First-principles data

Formula & Symmetry & System & Theory & Remark & Result \\
\hline
Cu2InLuO4 & P-3m1, #164 & - & r²SCAN+D3(BJ) & - & elastic constant C33 342.9 GPa; elastic constant C44 15.50 GPa; Poisson's ratio (Hill average) 0.375; longitudinal speed of sound in a polycrystal 5.173 km/s; transverse speed of sound in a polycrystal 2.313 km/s; elastic Debye temperature 322.7 K \\
BaCaZr2O6 & I-42m & - & GGA-PBE & - & mean electron mass 1.00 m_e \\
HfSe8Sn3 & P1, #1 & - & GGA-PBE & - & volume 26.7 Å³/atom \\
Cu5In3O4 & C2, #5 & under biaxial strain of +2% in the (001) plane & r²SCAN & - & calculated band gap 0.00 eV \\
O4TaY & P-4m2, #115 & - & r²SCAN & doubtful & mean electron mass 0.73 m_e \\
Mn3O7Zn & R-3, #148 & under biaxial strain of -1% in the (0001) plane & GGA-PBEsol & - & net moment 0.82 μB/atom \\
Co3Ir3MoTi & Pm, #6 & - & MACE-MPA-0 (machine-learned potential) & - & energy of formation -0.31 eV/atom \\
AsIn5P4 & I-4, #82 & at 2 gigapascals & HSE06@PBE & - & calculated band gap 1.08 eV \\
NbSe5V & Cm, #8 & - & GGA-PBEsol & - & energy of formation -0.33 eV/atom \\
Mo2TaTi & Pmmm, #47 & - & EAM (force field) & - & volume 16.6 Å³/atom \\
La2RuAlO6 & P4/mmm & - & GGA-PBE & doubtful: it includes the strain energy of another functional's geometry & energy of formation -2.77 eV/atom \\
Pb2SnHgTe4 & Imm2 & - & GGA-PBE & doubtful: it includes the strain energy of another functional's geometry & energy of formation -0.31 eV/atom \\
AlB3P4 & Cm, #8 & - & GGA-PBEsol & - & volume 13.6 Å³/atom \\
TiHfCN & Cm & - & GGA-PBEsol & - & shortest distance from Ti to its first shell of neighbours 2.121 Å; longest distance from Ti to its first shell of neighbours 2.251 Å \\
AlN5Sc4 & I4/mmm, #139 & - & GGA-PBE & - & bulk modulus 201 GPa \\
Se4TaW & P-6m2, #187 & under biaxial strain of +1.5% in the (0001) plane & rev-vdW-DF2 & - & volume 21.9 Å³/atom \\